1. amorphous SiO2 of ordinary density, built by bond switching, one CO2 molecule, at one cell's bottleneck, in a ring of 8 Si and 8 O atoms, centred 2.42 Å from the nearest atom of the undisturbed glass, closest contact O to O 2.63 Å: r2SCAN on r2SCAN+rVV10 geometries (remark: not checked against measurements; the glass is a bond-switching model) barrier to permeation (highest point of the easiest path through the glass, relative to the free gas) 0.39 eV, barrier to diffusion (highest point of the easiest path through the glass, relative to the lowest site) 0.63 eV